Simulation summary

Ag2Cu2Al (I4mm)
functional: PET-OMAD-S (machine-learned potential)
formation energy: -0.05 eV per atom

TaSiC₂ (P6₃mc)
functional: GGA-PBEsol
density of states within about 0.4 eV of the Fermi level: 0.343 states/eV per atom

tetragonal MoSi₂(100) slab, 4.8 Å thick film
functional: LDA
density of states within about 0.2 eV of the Fermi level: 0.842 states/eV per atom

Co₃NiAl₄ (Im-3m)
functional: GGA-PBE
magnetic moment: 0.10 μB per atom

ZrV2 (I41/amd), Ti substituting for Zr, under -1.2% of biaxial strain in the (001) plane, 1 in 8
functional: BLYP
remark: doubtful: it includes the strain energy of another functional's geometry
substitution energy: 0.02 eV

CoNiSi₄(110) slab (I4₁/amd), 5.7 Å thick film
functional: GGA-PBEsol
density of states within about 0.2 eV of the Fermi level: 0.576 states/eV per atom

HfTaNbC₃ (P3m1), Hᵢ (q = 0) center, 24 atoms/cell
functional: WC
density of states within about 0.4 eV of the Fermi level: 0.268 states/eV per atom

Li₂FCl(11-20) slab (P3m1), 14.2 Å thick film
functional: r²SCAN0+D4
ionization energy: 8.96 eV